First-principles data

evGW0@r2SCAN run on RuCd2C6N6 (P-31m), As substitutional on N, doped with 5.56% arsenic finished: theoretical widest DOS gap near the Fermi level E_F = 3.954 eV, theoretical energy gap between occupied and unoccupied states = 3.954 eV
r2SCAN+D3(BJ) run on ScAlO3 perovskite finished: theoretical E_g = 5.21 eV
DFT-r2SCAN run on Sc4BBi2 (I4/mmm), (001) surface, 7.5 Å thick finished: surface energy = 0.54 J m⁻²
DFT (LDA) run on VTiTaC3 (P3m1), neutral O interstitial, calculated in a cell of 24 atoms finished: DOS within ~0.4 eV of E_F = 0.328 states/eV per atom
HSEsol run on Pb4SnS4Se (C2/m), neutral S vacancy (next to 6 Pb), calculated in a cell of 30 atoms finished: theoretical widest DOS gap near the Fermi level E_F = 0.627 eV, theoretical energy gap between occupied and unoccupied states = 0.627 eV
optB88-vdW run on TiCo (Pnma), (100) surface, 13.0 Å thick finished: theoretical E_g = 0.00 eV [experiment: bulk TiCo (Pm-3m): band gap 0 eV (a metal, no gap)]
DFT-HSE06 run on ZrGe2N4 (R3m), Sb substitutional on Ge (3-fold site), on 1 of 8 sublattice sites finished: theoretical widest DOS gap near the Fermi level E_F = 0.607 eV, theoretical energy gap between occupied and unoccupied states = 0.000 eV
DFT-r2SCAN run on monazite LaCrO4, N substitutional on O (site 1 of 4), on 1 of 16 sublattice sites finished: substitutional energy = 3.07 eV